Simulation summary

Formula & Symmetry & Functional & Remark & Top optical phonon [cm⁻¹] \\
\hline
C3H9Br2IS & C2/c & PBEsol & without LO-TO splitting & 3070 \\
Hf1 S8 W2 & P-3m1 & PET-OMAD-S+D3(BJ) (machine-learned potential) & without LO-TO splitting & 531 \\